Calculated properties

DFT-PBEsol predicts that InLaSi<sub>2</sub> (No. 164) (-3% biaxial strain in the (11-20) plane) has a cell volume per atom of 22.2 Å3/atom.